Computed values

With PBEsol+DMFT, we obtain for Pb on the In site in Zr₂MnIn₂S₆ in C2/m (on 1 of 6 sublattice sites) (remark: not the ground state) a largest paramagnetic-state d-shell local moment at long times of 4.720 μB and a maximum instantaneous local moment of a d shell of 4.751 μB.

With PBEsol+DMFT, we obtain for TcRbF₆ in R3̄m a largest paramagnetic-state d-shell local moment at long times of 1.823 μB and a maximum instantaneous local moment of a d shell of 2.163 μB.

Calculations on the Ti₃Se₄ (110) surface in C2/m (6.7 Å thick layer) with PBEsol+DMFT yield a largest paramagnetic-state d-shell local moment at long times of 0.494 μB and a maximum instantaneous local moment of a d shell of 1.627 μB.

Calculations on O on the N site (site 3 of 4) in W₅Ti₂C₃N₄ in P3m1 (8.33% O substitution) with PBEsol+DMFT yield a largest paramagnetic-state d-shell local moment at long times of 0.186 μB and a maximum instantaneous local moment of a d shell of 1.528 μB.

With PBEsol+DMFT, we obtain for TiGeTe6 in C2/m a largest paramagnetic-state d-shell local moment at long times of 0.065 μB and a maximum instantaneous local moment of a d shell of 1.580 μB.

With PBEsol+DMFT, we obtain for Ti in P6/mmm a largest paramagnetic-state d-shell local moment at long times of 0.151 μB and a maximum instantaneous local moment of a d shell of 1.695 μB.

Calculations on the Pt₄Fe (110) surface in I4/m (13.0 Å thick layer) with PBEsol+DMFT yield a largest paramagnetic-state d-shell local moment at long times of 2.895 μB and a maximum instantaneous local moment of a d shell of 3.039 μB.

Calculations on the Ni₆SiS₂ (100) surface in I4mm (3.5 Å thick layer) with PBEsol+DMFT yield a largest paramagnetic-state d-shell local moment at long times of 0.479 μB, a maximum instantaneous local moment of a d shell of 1.029 μB and a quasiparticle mass enhancement 1/Z of 1.823.